Within r2SCAN, monoclinic Zn2Pd2Y (P21/m, no. 11) is found to have a g(EF) of 0.47 per eV per atom. Within r2SCAN, hexagonal diyttrium carbide (Y2C) (P63/mmc, no. 194) is found to have a C_abs/V of a small sphere in water (400–700 nm) of 15 μm²/μm³ and a C_abs/V of a small sphere in water (700–1350 nm) of 7.0 μm²/μm³. tetragonal RuYSb2 (P4/nmm, no. 129) was studied in r2SCAN, where its Re εr at 633 nm wavelength equals -7.7 and its imaginary part of the relative permittivity at 633 nm equals 16. Li2NiP2O7 (P21) was studied in r2SCAN+U, where its energy offset ΔE to the next same-spin valence band equals 0.06 eV. Within r2SCAN + SOC, cubic Ti4PaLi3O12 (Im-3, no. 204) is found to have a valence-band spin-orbit splitting ΔSO of 0.022 eV, a SOC-induced valence-band spin splitting of 0.00 meV, a spin-splitting coefficient αVB of 0.00 eV Å, a conduction-band spin splitting of 0.00 meV and a conduction band spin splitting parameter αc of 0.00 eV Å. Within r2SCAN, rhombohedral AlCuPdBa (R3m, no. 160) is found to have a minimum Pd–Al interatomic distance of 2.55 angstrom, a minimum Cu–Al interatomic distance of 2.56 angstrom and a minimum Ba–Cu interatomic distance of 3.20 angstrom. trigonal Cu2KCs3Cl6 (P-3m1, no. 164) was studied in r2SCAN+rVV10, where its hull distance equals 112 meV/atom, its cohesive energy per atom equals 3.29 eV per atom and its theoretical density equals 2.81 g/cm3. tetragonal Al3RhCo2 (P4/mmm, no. 123) was studied in r2SCAN, where its atomic volume equals 12.0 Å³/atom. Within r2SCAN, tetragonal In2Ni4Ca (I4/mcm, no. 140) is found to have a C_abs/V of a small sphere in water (400–700 nm) of 22 μm²/μm³ and a C_abs/V of a small sphere in water (700–1350 nm) of 6.1 μm²/μm³. Within r2SCAN, orthorhombic PtRhMoTa (Pmmm, no. 47) is found to have an occupation n_5d per Pt atom of 8.7 and a DOS-weighted average of E − EF over occupied Pt 5d states of -4.36 eV. triclinic C2H16N2Na4O16P4Zn (P-1, no. 2) was studied in r2SCAN+rVV10, where its CBM effective mass equals 0.61 m0. CaYIrAg (P4mm) was studied in r2SCAN, where its atomic volume equals 22.1 Å³/atom. Within r2SCAN, tetragonal Pt4SrGe2 (P42/mnm, no. 136) is found to have a (ρλ)_max (worst transport axis) of 28.6 ×10⁻¹⁶ Ω m². Within r2SCAN, monoclinic Ru2TlO8 (C2/m, no. 12) is found to have an on-site magnetic moment m_Ru of 0.20 μB. monoclinic In5TiZr6 (P2/m, no. 10) was studied in r2SCAN, where its atomic volume equals 21.8 Å³/atom. tetragonal Ga2InCa3 (P4/mmm, no. 123) was studied in r2SCAN, where its C_abs/V of a small sphere in water (400–700 nm) equals 25 μm²/μm³ and its C_abs/V of a small sphere in water (700–1350 nm) equals 5.5 μm²/μm³. Pt3In2Sn2 (C2/m) was studied in r2SCAN, where its single-crystal elastic constant C11 equals 169 GPa, its single-crystal elastic constant C12 equals 92.5 GPa, its single-crystal elastic constant C13 equals 95.2 GPa, its single-crystal elastic constant C22 equals 170 GPa, its single-crystal elastic constant C23 equals 97.2 GPa and its single-crystal elastic constant C33 equals 179 GPa. Within r2SCAN, hexagonal OsScGe (P-62m, no. 189) is found to have an electric field gradient (EFG) Vzz at scandium nuclei of -1.71 ×10²¹ V/m², a scandium electric field gradient (EFG) asymmetry parameter of 0.74, a Sc quadrupolar coupling constant CQ (absolute value) of 9.09 MHz and a highest nuclear quadrupole resonance frequency of scandium of 1.84 MHz. FeGeO3 (C2/c) was studied in HSE06, where its calculated electronic band gap equals 1.93 eV. cubic AgPdMg4 (F-43m, no. 216) was studied in r2SCAN, where its plasma frequency ωp equals 4.79 eV, its rms band velocity at the Fermi level equals 6.93 ×10⁵ m/s and its product of resistivity and mean free path equals 16.5 ×10⁻¹⁶ Ω m². rhombohedral barium hexafluororhodate(IV) (BaRhF6) (R-3m, no. 166) was studied in HSE06, where its calculated electronic band gap equals 2.24 eV. LaNi3PdGa (P2/m) was studied in r2SCAN (remark: metallic, and in good metals electrons carry most of the heat), where its B/G ratio equals 2.44, its longitudinal sound velocity equals 4.89 km/s, its shear wave velocity equals 2.52 km/s, its average sound velocity equals 2.82 km/s, its Debye temperature TD equals 336 K and its minimum lattice thermal conductivity κ_min equals 0.89 W/(m K). ZrZn2Al5 (I4/mmm) was studied in r2SCAN, where its Zn quadrupolar coupling constant CQ (absolute value) equals 3.06 MHz and its highest nuclear quadrupole resonance frequency of zinc equals 0.918 MHz. orthorhombic Ta2AgF11 (Ibam, no. 72) was studied in r2SCAN, where its energy separation between the two highest valence bands equals 0.00 eV.